DFT results

Crystal; Space group; System; measured; Theory; Remark; Result
SnGe3Se4; Pm; -2.4% uniaxial strain along [010]; -; DFT-HSE06; -; computed smallest direct gap 1.314 eV
SnZnS2; R3m; -1.2% biaxial strain in the (0001) plane; -; rev-vdW-DF2; -; "lattice constant a 3.788 Å; density 4.234 g/cm³; mean distance to the nearest neighbour 2.428 Å; shortest distance from S to its first shell of neighbours 2.248 Å; longest distance from S to its first shell of neighbours 2.607 Å"
copper oxide (Cu2O); Pn-3m, No. 224; -; a = 4.27 Å, density 6 g/cm³ (293 to 298 K); DFT-PBE; -; "lattice constant a 4.294 Å; density 6.004 g/cm³; mean distance to the nearest neighbour 1.859 Å"
ordered InSe0.5S0.5; Pmn21, No. 31; under 6 GPa pressure; -; PET-OMat-S (machine-learned potential); -; volume 22.4 Å³ per atom
Li4OS3Zr; Cmc21, No. 36; +1.6% [100] uniaxial strain, lateral dimensions fixed; -; HSE06@PBE; -; computed band gap 3.82 eV
MnFe2Pt9 intermetallic; P4/mmm, No. 123; -; -; PET-OMat-S (machine-learned potential); without LO-TO splitting; top optical phonon 197 cm⁻¹
TiSiN2O; Cc; on the lattice of GeSiN2O; -; DFT-PBE; -; static permittivity 9.2
cobalt nickel germanide (CoNiGe2); Pmn21, No. 31; +1% isotropic strain within the (001) plane; -; DFT-PBE; -; computed band gap 0.00 eV
ordered MgS0.6Te0.4; R3m, No. 160; -; -; PET-OMat-S (machine-learned potential); -; volume 27.3 Å³ per atom
Sr3ZrHfTiO9; Amm2; at 3 GPa; -; DFT (LDA); -; volume 12.7 Å³ per atom
ordered Ta0.5Nb0.5Ge2; P2, No. 3; -; -; revPBE; doubtful: it includes the strain energy of another functional's geometry; energy of formation -0.18 eV per atom
Co2Pd; P-3m1; +1.5% biaxial strain in the (0001) plane, other dimensions held; -; DFT (LDA); -; "density of states within about 0.2 eV of the Fermi level 0.915 states/eV per atom; mean Fermi velocity 3.606 10⁵ m/s; spin polarisation near the Fermi level -58.98 %; largest spin moment on one atom 1.702 μB; energy relative to the unstrained cell 9.212 meV/atom; mean in-plane stress, positive in tension 8.049 GPa"